Simulation summary

rhombohedral ordered GeSe0.5Te0.5 in R-3m, at 0.5 GPa; GGA-PBE; cell volume per atom 25 Å^3/atom
K2NiF4-type Sr2ZrO4, (001) plane strained biaxially by +2.4%; r2SCAN meta-GGA; cell volume per atom 16 Å^3/atom
tetragonal BaSrHf2O6 in P4/mmm, ordered, space group P4/mmm, 67% unlike pairs; MACE-MPA-0 (machine-learned potential); cell volume per atom 15 Å^3/atom
BiSeCl in Pnma; DFT-LDA; cell volume per atom 26 Å^3/atom